First-principles data

Compound; Functional; Nearest-neighbour C_ads–Cu_surf distance [angstrom]; Nearest-neighbour O_ads–Cu_surf distance [angstrom]; r_max(C–N), adsorbate-internal bonds [angstrom]; Adsorbate C–O bond length [angstrom]
CH3N(CH2)CH2O(ads) on Cu(111); rev-vdW-DF2; 2.13; 2.02; 1.45; 1.44